Computed values

| formula | space group | system | functional | remark | result |
|---|---|---|---|---|---|
| Ru2La2CGe2 | No. 12 | Ca replacing La (Ca_La), 1 out of 8 | r²SCAN+SOC | doubtful: it includes the strain energy of another functional's geometry | energy of substitution 0.71 eV |
| AlCo5MoTa | No. 38 | - | LDA | - | density of electronic states g(E) within roughly 0.4 eV on either side of the Fermi level 0.868 states/eV per atom |
| CdCu2SiS3Se | No. 8 | - | PET-OMat-S (machine-learned potential) | - | modulus of rigidity (Hill average) 27.69 GPa; Young's modulus (Voigt–Reuss–Hill average) 73.41 GPa; νH 0.326; speed of sound (longitudinal, polycrystalline) 4.865 km/s; transverse sound velocity vt of the polycrystalline aggregate 2.474 km/s; Debye temperature derived from elastic moduli 302.6 K |
| (010) ZrHf2Sc3N6 surface | No. 12 | t_film = 4.8 Å | HSEsol | - | density of electronic states g(E) within roughly 0.2 eV on either side of the Fermi level 0.366 states/eV per atom |
| ZnRhSc2 | No. 225 | neutral antisite Sc on the Zn sublattice (Sc_Zn), calculated in a cell of 32 atoms | r²SCAN | - | density of electronic states g(E) within roughly 0.4 eV on either side of the Fermi level 0.671 states/eV per atom |
| AgTi3Te6 | No. 148 | - | PBEsol | - | bulk modulus B0 43 GPa |
| (010) Ti3Ta2C5 surface | No. 71 | t_film = 8.7 Å | BEEF-vdW | - | work function Φ 4.11 eV |
| Y2Pd2Ga3 | C2/m | neutral Ga vacancy (6-fold site), 28-atom cell, from the pure elements | PBEsol | - | defect formation energy 2.01 eV |